Task: estimate the GW (G0W0@r²SCAN) result for Zn2SnPbW2O12 (space group P-3) (on the lattice of Zn2SnGeW2O12).
Answer: computed smallest direct gap 3.209 eV

Q: What does revTPSS give for LaNi2SiN (space group Cmcm)?
A: The computed band gap is 0.00 eV.

Task: estimate the M08-HX result for Au3TaS3Te (space group R3m).
Answer: computed band gap 3.70 eV

Task: estimate the rVV10 result for h-W2N3 (+3.6% uniaxial strain along [0001], other dimensions held).
Answer: density of states within about 0.2 eV of the Fermi level 0.409 states/eV per atom, energy relative to the unstrained cell 3.940 meV/atom and uniaxial stress, positive in tension 2.616 GPa

Task: estimate the MACE-MPA-0+D3(BJ) (machine-learned potential) result for Ge2S3H2 (space group R-3).
Answer: volume 19.7 Å³ per atom

Task: estimate the GW (G0W0@r²SCAN) result for Ba2HfOS3 (space group Immm).
Answer: computed band gap 3.08 eV

Task: estimate the SevenNet-0 (machine-learned potential) result for Al2SnS (space group I-42d).
Answer: shear modulus (Hill average) 12.18 GPa, Young's modulus (Hill average) 34.27 GPa, elastic constant C11 74.46 GPa, elastic constant C12 60.71 GPa, elastic constant C13 53.51 GPa and elastic constant C33 67.59 GPa

Q: What does rSCAN give for Ba4CuAuSb2 (space group P4/mmm)?
A: The formation energy is -0.87 eV per atom.